Within r2SCAN, an O atom (bonded to 3 In and 1 Ga; 3.65 Å from the defect) at interstitial H (charge -1; as a hydroxyl; nearest metals In at 2.7 Å, In at 2.9 Å, Ga at 3.1 Å, Ga at 3.2 Å and In at 3.2 Å) in amorphous In-Ga-Zn-O (In:Ga:Zn = 1:2:1) (remark: such values missed their lab check; a learned potential made the glass; metals trap two of the electrons, and in HSE06 such forms are almost never as stable as charge +1; includes a lasting rearrangement of the glass) is found to have a ¹⁷O quadrupolar coupling constant C_Q of -4.27 MHz and an asymmetry ηQ of the quadrupole coupling tensor of 0.78.
Within rev-vdW-DF2, Co(CO)(NO) adsorbed on the mixed aluminum/cobalt-terminated (110) face of CoAl already covered with 11.0 oxygen atoms per square nanometer (0.91 nm² cell) (remark: the surface itself rearranges) is found to have a r(C–O) within the adsorbate of 1.24 Å, a r(Co–N) within the adsorbate of 1.62 Å and a r(N–O) within the adsorbate of 1.16 Å.
interstitial H near the interface of Al2O3 on Ge(001) (0.2 Å into the Ge from interface 1, the upper (001) face of Ge against Al2O3, bonded to 1 O at charge +1, bonded to 1 Ge at charge -1, Fermi level at the VBM of Ge, against H2 molecules) was studied in HSE06 (remark: one site in one model; not checked against measurements), where its formation energy for a defect charge of -1 equals 0.75 eV.
Within HSE06, interstitial hydrogen near the interface between amorphous Al₂O₃ and bixbyite In₂O₃(001) (1.2 Å into the amorphous Al2O3 from interface 1, bonded to 1 O at charge +1, bonded to 2 In at charge -1, Fermi level at the VBM of bixbyite In2O3, against H2 molecules) (remark: one site in one model; its depth differs with its charge; not checked against measurements) is found to have a formation energy for a defect charge of -1 of 4.18 eV.
Within CCSD(T)//ωB97X-D3(BJ), the gas-phase dissociative electron attachment e⁻ + TaCl3(OMe) → TaCl2(OMe) + Cl⁻ (remark: not checked against measurements) is found to have a thermochemical onset at 0 K of 0.65 eV.
Within PBE0-D3(BJ) on r2SCAN+rVV10 geometries, the reaction La-O + HBr → La-Br + H-O of one molecule with one La-O bond in vitreous La₂Si₂O₇ (mean over 3 typical bonds) (remark: the same calculation in r2SCAN+rVV10 missed its lab check on reaction energies; a learned potential made the glass; the search is unsure in glasses with a metal; at some sites the attacked bond doesn't fully break; at some sites it includes a lasting rearrangement of the glass) is found to have an energy of the product minus that of the free molecule plus the empty glass of 0.15 eV.
an O vacancy holding one H in amorphous In-Ge oxide (In:Ge = 5:1) (charge +1, with H bonded to Ge at 1.53 Å, In at 2.43 Å, and 2.37 Å from the nearest O) was studied in r2SCAN (remark: a learned potential made the glass; this method's wavenumbers just missed their lab check), where its highest hydrogen mode frequency, harmonic equals 2103 cm^-1 and its QTAIM charge of H equals -0.36 e.
the transfer of one hydrogen atom from SiH₂Cl₂* to the surface, leaving SiHCl₂*, on CoSi(100) (Co/Si-terminated, 4.3 preadsorbed PF₃/nm²) (1.17 nm² cell) was studied in optB88-vdW//rev-vdW-DF2 (remark: the same calculation in rev-vdW-DF2 missed its lab check on clean surfaces' barriers), where its energy barrier for the surface reaction from the adsorbed initial state equals 0.17 eV, its reverse barrier height, Eb,rev, from products at infinite separation on the surface equals 0.32 eV, its transition-state level on the energy profile, with the gas-phase reactant as zero equals -0.73 eV and its ETS(covered) − ETS(clean), both relative to the gas phase equals 0.54 eV.
a near-interfacial O-DB (backed by 2 Hf, H added) in the amorphous HfO₂/1L-WS₂ stack (1.2 Å into the amorphous HfO2 from interface 1) was studied in r2SCAN+rVV10 (remark: one site in one model; a lower structure may be missing; not checked against measurements), where its passivation reaction energy (exothermic negative), exchanging atoms with H₂ gas molecules, Fermi level at mid-gap of monolayer WS₂ equals -1.32 eV.
Within RPBE on rescaled r2SCAN geometries, a freestanding nanowire (growth direction [100], diameter 0.56 nm) of tetragonal titanium aluminide (P4/mmm, tetragonal) (indices of the four-atom cell, 6 atoms per repeat, as Al3Ti3, 300 K, current along the wire) (remark: not checked against measurements; functionals differ widely on its moments) is found to have a G_ball of 1.48 G₀, a ballistic conductance per unit cross-sectional area of 0.464 ×10¹⁵ S/m², a ballistic conductance per area normalized to the bulk value of 0.546, a (σ/τ)/(σ/τ)_bulk at equal constant τ of 0.344 and a percentage of ballistic conductance carried by majority-spin electrons of 33 %.
One N2 molecule in a-SiOₓ (x = 1.5, Si₄₄O₆₆ model) was studied in r2SCAN on r2SCAN+rVV10 geometries (remark: not checked against measurements; the glass is a bond-switching model; in some cells the top is approximate, as no saddle converged, or a lower site may be missing), where its median of ETS − E_min for diffusion over 5 cells (TS: highest point of the easiest path through the glass, min: lowest-energy site) equals 1.25 eV.
Within r2SCAN ΔSCF on r2SCAN+rVV10 geometries, a surface Ga atom (bonded to 3 N, and to O of the adsorbate; 0.1 Å below the adsorbate-free surface's top heavy atom) beside intact adsorbed MeOH on clean (101̄0)-oriented GaN surface (coverage 1.01 per nm²) (remark: its lab check passed, but had no case like this; its calibration, in a metal, may not carry over; at best metastable, as a reacted form is lower) is found to have a Ga 2p3/2 core-level binding energy (CLBE, from the surface's pre-adsorption vacuum level, aligned to one measured peak) of 1122.07 eV.
An O atom (neighbours Ga at 1.82 Å (which has 4 O), Zn at 1.95 Å (4 O), In at 2.02 Å (6 O), In at 2.61 Å (6 O); 3.82 Å from the defect) at an O vacancy (charge +2; the missing O was bonded to 1 In, 1 Ga and 1 Zn; nearest metals Zn at 2.3 Å, In at 3.3 Å, Ga at 3.3 Å and In at 3.6 Å) in underdense amorphous InGaZnO₄ of density 4.75 g/cm³ (1 eV broadening, energy scale calibrated to ZnO's measured peak) was studied in LAK with a full core hole on r2SCAN geometries (remark: such values missed their lab check; a learned potential made the glass), where its E_peak (O K-edge XAS, peak 5 of 5) equals 547.5 eV.
Within r2SCAN+rVV10, the reaction OH* + N2H4 → NHNH2* + H2O (surface group's replacement) on hydroxylated α-Al₂O₃(0001) surface with 15.3 nm⁻² of bridging OH (1.37 nm² cell) (remark: not checked against measurements; a higher saddle may lie on the way; the path ends above the lowest product, and the step's own rise may be far lower; the product isn't quite the equation's) is found to have an overall barrier for reaction and desorption, taken as the largest uphill energy difference from any earlier to any later state of 3.68 eV.
Within harmonic transition-state theory on optB88-vdW//rev-vdW-DF2, the decomposition of surface-bound CH₃CH₂I to surface-bound CH₂CH₂I and H on Mo(110) with 10.7 coadsorbed F atoms per nm² (1.12 nm² cell) (remark: the same calculation in rev-vdW-DF2 missed its lab check on clean surfaces' barriers; the layer rearranges into a higher form than its reference, and a lower one may exist; an adsorbed state may be short-lived; the layer has a lower arrangement that the search missed; the barrier may be too high, as the path starts above the reactants' lowest state) is found to have a log10 of the site-normalized backward rate constant in s⁻¹ at unit coverages, 300 °C of 4.4.
Within ωB97M-V//ωB97X-D3(BJ), the gas-phase reaction of Ru(dmbd)(CO)₂ with HF yielding RuH(dmbd)F(CO)₂ via oxidative addition (dmbd: 2,3-dimethylbutadiene) (remark: this method missed its lab check on activation energies; part of the path wasn't followed, so the barrier may be higher) is found to have an activation enthalpy at 298 K relative to the separated reactants on the singlet surface of 69.3 kJ mol⁻¹.
Within r2SCAN, Hf migration by the interstitial mechanism in rutile SnO2 (P42/mnm) (path: the lowest for long-range travel along one line, charge +4) (remark: not checked against measurements) is found to have a migration barrier of 1.18 eV, a pressure derivative of the migration barrier, dE_m/dP of 2.0 Å^3, a dE_m/dε for in-plane biaxial strain, (001) plane (ε > 0 in tension) of -148 meV/% and a dE_m/dε (uniaxial stress ∥ [100], tensile ε > 0) of -30 meV/%.
Within r2SCAN, an O atom (bonded to 1 In and 3 Zn at 1.90 to 2.26 Å) in indium zinc oxide (amorphous, 1 In per 2 Zn) (defect-free, quenched sample 6) (remark: such values missed their lab check; a learned potential made the glass) is found to have a ¹⁷O quadrupolar coupling constant C_Q of -2.12 MHz and an asymmetry ηQ of the quadrupole coupling tensor of 0.58.
Hf on Ta's site in Ta2C (P-3m1) (rich limits set by the pure elements or spontaneous vacancies, ignoring other compounds) was studied in optB86b-vdW on r2SCAN geometries (remark: not checked against measurements), where its defect formation energy of dissolved Hf, Ta-rich chemical potentials, bulk Hf reference equals -0.01 eV and its defect formation energy of dissolved Hf, C-rich chemical potentials, bulk Hf reference equals -1.01 eV.
Au on Ga's site at the Ga core of the 30° Shockley partial in GaAs (F-43m) (Burgers vector 1/6⟨112⟩, line along ⟨110⟩, glide plane (111), core structure: glide set, with its core atoms paired along the line, one defect per 16.0 Å of line) was studied in r2SCAN, where its Au nearest-neighbour distance at the dislocation core (q = 0) equals 2.43 Å, its Löwdin charge on Au at the dislocation core in charge state 0 equals 0.66 e, its core-centre distance of the minimum-energy site, charge 0 equals 0.7 Å and its excess Voronoi volume of its most stable site in the clean dislocation core, for charge state 0 equals -0.4 %.
Ir(CH₂CHCH₂)₃* + O* → Ir(CH₂CHCH₂)₂* + CH₂CH(CH₂)O* on Ir(211) predosed to 7.7 O per nm² (1.82 nm² cell) was studied in optB88-vdW//rev-vdW-DF2 (remark: the same calculation in rev-vdW-DF2 missed its lab check on clean surfaces' barriers; the barrier may be too low, as DFT didn't follow the whole path; DFT didn't follow the whole path), where its activation barrier from reactants adsorbed at infinite separation equals 2.94 eV.
Within r2SCAN-D4//ωB97X-D3(BJ), Al(N(CH₃)₂)3 + HBr → Al(N(CH₃)₂)2Br + HN(CH₃)₂ (gas phase) is found to have a heat of reaction ΔH at 298 K of -80.6 kJ mol⁻¹.
inward diffusion of O at the Si-terminated ZrSi2(021) surface (axes c < a < b, the most weakly bound atom of an adsorbed layer of 9.8 O atoms/nm² (6 per cell), with the others left on the surface, from its most stable site up to 2.58 Å deep to that 2.58 to 5.16 Å deep) was studied in r2SCAN+rVV10 on rescaled rev-vdW-DF2 geometries (remark: not checked against measurements; metastable, as a structure with a displaced host atom lies lower), where its overall ΔE‡ (no ZPE correction) equals 2.65 eV.
Within r2SCAN+rVV10 on rev-vdW-DF2 geometries, an ordered monolayer of the carboxylic acid C9H18O2 (R-COOH → RCOO* + H*, R = octyl, H* on a surface anion) on bare tetragonal SrTiO3(001), TiO2-ended (4.95 molecules per nm², 3 per cell) (remark: this kind of calculation missed its lab check; such changes were mostly too negative) is found to have a coating-induced vacuum level shift without band bending of -0.67 eV.